First-principles data

Ge2S6Si [Ibam, #72]
functional: DFT-HSE06
heat of formation: -0.45 eV atom⁻¹